DFT results

Within r2SCAN, Rb substituting for Sr in Sr2PrSbO6 in P21/c (25% Rb) is found to have a net spin magnetic moment per cell of 3 Bohr magnetons and a max. atomic spin moment ms of 1.485 Bohr magnetons.